DFT results

formula & system & theory & remark & trap energy E_T − E_V for the +1/0 transition, with respect to the a-La2O3 valence band [eV] \\
\hline
O vacancy near the amorphous La2O3/amorphous HfO2 interface & a-HfO2 side, 1.3 Å from interface 1, local coordination 3 Hf + 1 La & TASK & one site in one model; a metastable level in HSE06; a nearby site is lower; a lower state of another sort isn't counted; includes a wider rearrangement of the stack; the same calculation in HSE06 missed its lab check & 2.70 \\